{"compound": "amorphous InGaZnO4 generated with a cooling rate of 270 K/ps", "system": "In atom (bonded to 5 O at 2.09 to 2.24 Å), defect-free, quenched sample 3", "method": "HSE06 on r2SCAN geometries", "remark": "such values missed their lab check, which had only other elements; a learned potential made the glass", "¹¹⁵In quadrupolar coupling constant C_Q [MHz]": 310}